[DFT-r2SCAN] orthorhombic S4Sc6Si in Cmcm, orthorhombic: formation energy = -1.72 eV/atom
[r2SCAN+rVV10] orthorhombic Ba4Rh in Cmmm, orthorhombic: formation energy = -0.17 eV/atom
[DFT-r2SCAN] Ca2Ir4Ge3Sb in P-4m2: formation energy = -0.64 eV/atom
[r2SCAN+rVV10] orthorhombic BrGa2Hg2I in Pmc21, orthorhombic: formation energy = -0.21 eV/atom
[r2SCAN+rVV10] NiMn2Te2 in Ibam: formation energy = -0.36 eV/atom
[r2SCAN+rVV10] C14H13PS in P21: formation energy = -0.04 eV/atom
[DFT-r2SCAN] NiPtCuSn in Pmmm: formation energy = -0.22 eV/atom
[DFT-r2SCAN] trigonal Ga3Mn4V2 in P-3m1, trigonal: formation energy = -0.26 eV/atom
[r2SCAN+rVV10] orthorhombic PbS3Tl2 in Immm, orthorhombic: formation energy = -0.41 eV/atom
[r2SCAN+U+rVV10] tetragonal AgBr4Cl2Cs2Cu in I4/mmm, tetragonal: formation energy = -1.19 eV/atom
[DFT-r2SCAN] Na3CuH4 in Pmn21: formation energy = -0.20 eV/atom
[DFT-r2SCAN] tetragonal CuF6InMg in P42nm, tetragonal: formation energy = -2.72 eV/atom